Calculated properties

amorphous In-Ga-Zn oxide (In:Ga:Zn = 3:1:1), Ga atom (bonded to 4 O; 3.20 Å from the defect) at interstitial H (charge -1; as H on metal; nearest metals In at 1.8 Å, In at 2.3 Å, In at 2.7 Å, In at 3.0 Å and Ga at 3.2 Å); r2SCAN (remark: not checked against measurements; a learned potential made the glass; usually not the lowest form at this charge; without the cell's charged background, about 0.2 eV higher per unit of positive charge; with the core hole its sign may differ); Ga 1s BE shift (initial state only) vs. mean Ga BE of the defect-free film: 0.21 eV; initial-state ΔBE(Ga 1s) vs. the same atom without the defect: 0.02 eV
amorphous InGaO_x (In/Ga = 1/5), Ga atom (bonded to 4 O; to 5 O without the defect; 3.46 Å from the defect) at an O vacancy with one H 3.0 Å away (charge -1; as H on metal; the missing O was bonded to 3 Ga; the metals nearest to the vacant site are Ga at 1.4 Å, Ga at 1.7 Å, Ga at 2.2 Å, Ga at 3.5 Å and Ga at 3.5 Å); r2SCAN (remark: not checked against measurements; a learned potential made the glass; metals trap two of the electrons, and in HSE06 such forms are almost never as stable as charge +1; includes a lasting rearrangement of the glass; without the cell's charged background, about 0.2 eV higher per unit of positive charge; with the core hole its sign may differ); Ga 1s BE shift (initial state only) vs. mean Ga BE of the defect-free film: 0.75 eV; initial-state ΔBE(Ga 1s) vs. the same atom without the defect: 0.48 eV
a-In–Ga–Zn–O with cation ratio In:Ga:Zn = 1:4:1, Ga atom (bonded to 5 O; 3.43 Å from the defect) at an O vacancy (charge 0; the missing O was bonded to 1 In and 3 Ga; nearest metals Ga at 1.5 Å, Ga at 2.0 Å, Ga at 2.4 Å, In at 2.5 Å and Ga at 3.2 Å); r2SCAN (remark: not checked against measurements; a learned potential made the glass; with the core hole its sign may differ); Ga 1s BE shift (initial state only) vs. mean Ga BE of the defect-free film: 0.27 eV; initial-state ΔBE(Ga 1s) vs. the same atom without the defect: 0.20 eV
Ga2O3 in the amorphous state, Ga atom (bonded to 4 O; 3.37 Å from the defect) at an O vacancy (charge 0; the missing O was bonded to 3 Ga; nearest metals Ga at 1.4 Å, Ga at 1.7 Å, Ga at 2.5 Å, Ga at 3.3 Å and Ga at 3.4 Å); r2SCAN (remark: not checked against measurements; a learned potential made the glass; with the core hole its sign may differ); Ga 1s BE shift (initial state only) vs. mean Ga BE of the defect-free film: 0.14 eV; initial-state ΔBE(Ga 1s) vs. the same atom without the defect: -0.08 eV